Computed values

cubic Ag8Ca3 (Im-3m)
functional: r2SCAN
remark: has imaginary modes; without LO-TO splitting
highest zone-center phonon frequency: 180 cm⁻¹

Ga2GeO4 (Ama2)
functional: r2SCAN
remark: without LO-TO splitting
highest zone-center phonon frequency: 874 cm⁻¹

orthorhombic ZnTb2BaO5 (Pnma)
functional: r2SCAN
remark: without LO-TO splitting
highest zone-center phonon frequency: 601 cm⁻¹

tetragonal CuPS3 (P42/mnm)
functional: r2SCAN
remark: without LO-TO splitting
highest zone-center phonon frequency: 572 cm⁻¹

K2NaAlP2 (Ibam)
functional: r²SCAN+rVV10
remark: without LO-TO splitting
highest zone-center phonon frequency: 383 cm⁻¹

orthorhombic SnPtSe (Pca21)
functional: r2SCAN
remark: without LO-TO splitting
highest zone-center phonon frequency: 215 cm⁻¹

SrAlON (Pca21)
functional: r2SCAN
remark: without LO-TO splitting
highest zone-center phonon frequency: 814 cm⁻¹

cubic K2NiFeC6N6 (Fm-3m)
functional: r2SCAN
remark: has imaginary modes; without LO-TO splitting
highest zone-center phonon frequency: 2206 cm⁻¹

CuAl2-type iron digermanide
functional: r2SCAN
remark: without LO-TO splitting
highest zone-center phonon frequency: 295 cm⁻¹

monoclinic Sb2SeS2 (C2/m)
functional: r²SCAN+rVV10
remark: without LO-TO splitting
highest zone-center phonon frequency: 315 cm⁻¹

orthorhombic Sn2CaS5 (Pmmn)
functional: r²SCAN+rVV10
remark: without LO-TO splitting
highest zone-center phonon frequency: 407 cm⁻¹

MgZn3S4 (Pm)
functional: r2SCAN
remark: without LO-TO splitting
highest zone-center phonon frequency: 370 cm⁻¹

rhombohedral V3O7P (R3m)
functional: r²SCAN+U
remark: has imaginary modes; without LO-TO splitting
highest zone-center phonon frequency: 1090 cm⁻¹

Ba2Ag2ZnO2Se2 (Cmce)
functional: r2SCAN
remark: has imaginary modes; without LO-TO splitting
highest zone-center phonon frequency: 596 cm⁻¹

KSc(SO4)2 (P-3m1)
functional: r2SCAN
remark: has imaginary modes; without LO-TO splitting
highest zone-center phonon frequency: 1304 cm⁻¹

tetragonal Cu2Sr5O8 (I4/mmm)
functional: r2SCAN
remark: without LO-TO splitting
highest zone-center phonon frequency: 576 cm⁻¹

monoclinic CaH2P4O12 (P21/c)
functional: r2SCAN
remark: without LO-TO splitting
highest zone-center phonon frequency: 2867 cm⁻¹

orthorhombic InBiS3 (Pnma)
functional: r²SCAN+rVV10
remark: without LO-TO splitting
highest zone-center phonon frequency: 326 cm⁻¹

tetragonal Bi3Ca5F (I4/mcm)
functional: r²SCAN+rVV10
remark: without LO-TO splitting
highest zone-center phonon frequency: 295 cm⁻¹

monoclinic VTiLa2O6 (P21/c)
functional: r²SCAN+U
remark: without LO-TO splitting
highest zone-center phonon frequency: 652 cm⁻¹

Ca3PI3 (I4132)
functional: r²SCAN+rVV10
remark: without LO-TO splitting
highest zone-center phonon frequency: 275 cm⁻¹

rhombohedral SnIn2CaO6 (R3)
functional: r2SCAN
remark: without LO-TO splitting
highest zone-center phonon frequency: 617 cm⁻¹

monoclinic Ag2Ca3F8 (P2/m)
functional: r2SCAN
remark: without LO-TO splitting
highest zone-center phonon frequency: 411 cm⁻¹

Mn(H2PO4)2·4H2O (P-1)
functional: r²SCAN+U+rVV10
remark: without LO-TO splitting
highest zone-center phonon frequency: 3767 cm⁻¹